DFT results

[r2SCAN] Al3Pd2Yb in P6/mmm, #191: orbital-resolved DOS at EF for Yb 5d (eV⁻¹ per Yb atom) = 0.57, orbital-resolved DOS at EF for Yb 4f (eV⁻¹ per Yb atom) = 3.97, orbital-resolved DOS at EF for Pd 4d (eV⁻¹ per Pd atom) = 0.17, orbital-resolved DOS at EF for Al 3p (eV⁻¹ per Al atom) = 0.34
[r2SCAN] Ag3Cr3S8Ti in Cm, #8: shortest Ti–S distance = 2.33 angstrom, shortest Cr–S distance = 2.38 angstrom, shortest Ag–S distance = 2.41 angstrom